Calculated properties

formula; symmetry; system; method; ionization energy [eV]
tetragonal Sr3CaMn2O8; No. 99; (110) slab, top layer a half layer of O, then Sr3CaMn2O4, from the bulk band edges; r2SCAN+U; 5.89
orthorhombic SrV3O7; No. 62; (100) slab, top layer 2 O, then O, from the bulk band edges; HSE06; 6.25